compound  case  method  remark  energy of the transition state relative to the gas-phase reactant [eV]
elementary step Rh(acac)(CO)₂* → Rh(CO)₂* + acac* on Rh(211) predosed with Al to 5.6 per nm²  1.78 nm² cell, acac: acetylacetonate  RPBE//rev-vdW-DF2  the barrier may be too high, as the path starts above the reactants' lowest state; further bonds break past the saddle  -1.69